rhombohedral Al$_2$As$_5$Ga$_2$In [R3m] by PBE -> mean atomic volume 24.8 Å3/atom